Calculated properties

monoclinic HfO2 in P21/c, Y on Hf's site next to a vacancy of O, charge -1, on the O site with 3 Hf at 2.04 to 2.14 Å, atom: Y with 6 O at 2.16 to 2.40 Å, part of the defect | PBEsol ΔSCF on r²SCAN geometries (remark: such values missed their lab check, which had only other elements) | ΔEB(Y 3d) relative to Y_Hf (q = -1) -0.22 eV
alpha-alumina, vacancy-yttrium pair (v_O–Y_Al), charge +2, atom: Y with 8 O at 2.08 to 3.03 Å, part of the defect | r²SCAN ΔSCF (remark: such values missed their lab check, which had only other elements) | ΔEB(Y 3d) relative to Y_Al (q = 0) 2.14 eV | initial-state contribution to the Y 3d core-level shift relative to substitutional Y on the Al site in charge state 0 2.36 eV | final-state contribution to the Y 3d core-level shift relative to Y on the Al site in charge state 0 -0.22 eV
HfZrO4 in Pc, Sc on Hf's site next to Y on Zr's site, polar orthorhombic phase, Hf and Zr in alternate (001) planes, charge 0, atom: Y with 7 O at 2.19 to 2.36 Å, part of the defect | HSE06 ΔSCF on r²SCAN geometries (remark: such values missed their lab check, which had only other elements) | ΔEB(Y 3d) relative to Y_Hf (q = -1) 0.35 eV
monoclinic ZrO2 in P21/c, C on O's site next to Y on Zr's site, charge -1, on the O site with 4 Zr at 2.15 to 2.27 Å, atom: Y with 6 O at 2.19 to 2.37 Å and 1 C at 2.44 Å, part of the defect | r²SCAN ΔSCF (remark: such values missed their lab check, which had only other elements) | ΔEB(Y 3d) relative to Y_Zr (q = -1) 0.05 eV | initial-state contribution to the Y 3d core-level shift relative to substitutional Y on the Zr site in charge state -1 0.28 eV | final-state contribution to the Y 3d core-level shift relative to Y on the Zr site in charge state -1 -0.23 eV